DFT results

BiAuS2 [Pm]
functional: r2SCAN+rVV10
volume per atom: 24.4 Å^3/atom

orthorhombic scandium oxide chloride [Pmmn], O antisite on the Cl site
functional: HSE06
charge-state transition level (0/+) referenced to the VBM: 1.32 eV
charge-state transition level (0/+) under the CBM: 4.68 eV
charge-state transition level (-/0) referenced to the VBM: 1.71 eV
charge-state transition level (-/0) under the CBM: 4.29 eV

orthorhombic PZT 20/80 [Cmm2], vacancy on the Ti sublattice, site 4e at 0 0.3 0.45
functional: r2SCAN with HSE06 band edges
remark: further charges may be stable
charge-state transition level (0/+) referenced to the VBM: 0.35 eV
charge-state transition level (0/+) under the CBM: 2.86 eV
charge-state transition level (4-/0) referenced to the VBM: 0.56 eV
charge-state transition level (4-/0) under the CBM: 2.65 eV

rhombohedral VCu3Te3S [R3m], self-trapped hole
functional: r²SCAN
remark: no self-trapped carrier was found
energy gain upon self-trapping: 0.00 eV

rhombohedral MgCaSe2 [R-3m], F atom occupying a Se lattice site, in the growth that favours it most
functional: r2SCAN with HSE06 band edges
E_form (E_F at midgap): 0.59 eV

tetragonal TiNdNaO4 [P4/nmm], Na antisite on the Nd site, in the growth that favours it most
functional: r2SCAN with HSE06 band edges
remark: The perfect crystal gains by a distortion that a defect or a carrier set off in another calculation, so it is probably unstable at 0 K, and these numbers are for the undistorted form
E_form (E_F at midgap): 1.07 eV

ZnSe, Ca migration by the interstitial mechanism, zinc-blende, charge +2
functional: RPA+ on r2SCAN's orbitals
remark: this method missed its lab check
migration energy E_m for 3D transport: 1.17 eV

monoclinic WScN3 [P21/m], Sc antisite on the W site, in equilibrium with the phases into which the crystal would decompose
functional: r2SCAN with HSE06 band edges
remark: further charges may be stable
defect formation energy of the -3 charge state for E_F at the valence band edge: 8.43 eV

Cd2SeS [P-4m2], S on Cd's site
functional: HSE06
charge-state transition level (2-/-) referenced to the VBM: 1.66 eV
charge-state transition level (2-/-) under the CBM: 0.10 eV

Sr3LaMn2W2O12 [P1], O migration by the vacancy mechanism, charge: -2, path: the easiest that leads in all three directions
functional: r2SCAN+U on a learned potential's paths
E_m (3D): 1.31 eV

scheelite-type ZnSrF4, Zn antisite on the Sr site, in the growth that favours it most
functional: r2SCAN with HSE06 band edges
remark: further charges may be stable
defect formation energy of the 0 charge state for E_F at the valence band edge: 1.13 eV

rutile SnO2 [P42/mnm], Nb on Sn's site next to a vacancy of Sn
functional: r²SCAN
remark: Nb_Sn–v_Sn can rearrange into a lower defect; v_Sn(-4) may not be converged; v_Sn can rearrange into a lower defect
binding energy of the complex (> 0 is attractive) for (Nb_Sn–V_Sn)′′′ formed from Nb_Sn• + V_Sn′′′′: 3.14 eV

Cr2MoO8 [Cm]
functional: r2SCAN+U+rVV10
interlayer distance in the bulk crystal: 4.38 angstrom
minimum interlayer atom–atom distance: 2.69 angstrom

(10-1) monoclinic Zr6C3N2 surface [C2/m], terminated by Zr over Zr4C3N2
functional: r²SCAN
surface energy γ: 1.81 J m-2

cinnabar mercury(II) telluride, native Hg interstitial
functional: r2SCAN+rVV10 with HSE06 band edges
remark: further charges may be stable
charge-state transition level (+/2+) referenced to the VBM: 0.94 eV
charge-state transition level (+/2+) under the CBM: 0.02 eV
charge-state transition level (0/+) referenced to the VBM: 0.95 eV
charge-state transition level (0/+) under the CBM: 0.00 eV

PtCuSn2 [P-3m1], (10-11) surface, ending in Pt over Sn and, on the other side, ending in Sn over Cu
functional: r²SCAN
mean E_surf: 1.23 J m-2
isotropic part of the mean tensile surface stress: 0.6 N/m

(310) tetragonal Zr5BN4 surface [I4/m], terminated by Zr5BN4 over Zr5BN4
functional: r²SCAN
E_vac − E_F: 2.66 eV

hexagonal Os2Mg4LiH13 [P63/mmc], native H interstitial
functional: HSE06
charge-state transition level (-/+) referenced to the VBM: 2.83 eV
charge-state transition level (-/+) under the CBM: 1.76 eV

rhombohedral rhodium(III) fluoride [R-3c], vacancy on the F sublattice, in the growth that favours it most
functional: r2SCAN with HSE06 band edges
E_form (E_F at midgap): 1.92 eV

(10-11) hexagonal close-packed rhenium surface, terminated by Re over Re
functional: r²SCAN
outward relaxation of surface Re atoms relative to the slab center: -0.07 angstrom

orthorhombic hafnium dioxide [Pca21], Ta atom occupying a Hf lattice site adjacent to a Mg atom occupying a Hf lattice site
functional: HSE06
remark: the host may rearrange around Mg_Hf–Ta_Hf(+2); a lower state of Mg_Hf–Ta_Hf(+2) may be missing; shallow levels aren't counted
highest stable q: 2 e

(110) trirutile WV2O6 surface, terminated by 3 O over V4W2O6, from the bulk band edges
functional: r2SCAN+U
ionization potential: 6.09 eV

(001) triclinic AgP15 surface [P-1], terminated by P over 2 P, 2 P, P and P, from the bulk band edges
functional: r2SCAN+rVV10
electron affinity: 4.12 eV

triclinic Zr3Y4O12 [P-1], Y diffusion via vacancies, ion charge: 3, path: the easiest
functional: HSE06 on a learned potential's paths
diffusion energy barrier: 2.70 eV

La3Nb2N6 [I4/mmm], (101) surface, ending in NbN over N
functional: r²SCAN
E_vac − E_F: 2.51 eV

germanium, substitutional Si adjacent to substitutional C
functional: HSE06
remark: shallow levels aren't counted
charge state stable across the entire band gap: 0 e

(001) orthorhombic ordered Sn0.75Ge0.25O2 surface [Immm], terminated by 2 O over Sn3GeO4, from the bulk band edges
functional: HSE06
ionization potential: 8.89 eV

SrPdGa3 [Cmcm], (001) surface, ending in half a plane of Ga over SrPdGa
functional: r²SCAN
E_vac − E_F: 3.81 eV

Zn2SnSiP4 [I-4], P vacancy
functional: r2SCAN with HSE06 band edges
no. of unpaired electrons for defect charge +1: 0.00
no. of unpaired electrons for defect charge 0: 1
no. of unpaired electrons for defect charge -1: 0.00

(100) orthorhombic Nb8BaO14 surface [Pbam], terminated by 3 O over O
functional: r²SCAN
outward relaxation of surface O atoms relative to the slab center: -0.19 angstrom

Ni2GaO4 [Fd-3m], (111) surface, ending in Ni over Ga and, on the other side, ending in Ga over 4 O
functional: r²SCAN
mean E_surf: 1.96 J m-2
isotropic part of the mean tensile surface stress: -1.3 N/m

(110) AuCu3-type Ga3Sc surface, terminated by ScGa over 2 Ga and, on the other side, terminated by 2 Ga over ScGa
functional: r²SCAN
mean E_surf: 1.14 J m-2
isotropic part of the mean tensile surface stress: 1.7 N/m